{"formula": "AlInRb2H4", "sg": "Pmma, no. 51", "xc": "HSE06", "calculated band gap [eV]": 1.35}
{"formula": "K2Mn3O4", "sg": "Fddd", "xc": "r²SCAN", "total magnetic moment per atom [μB/atom]": 0.56}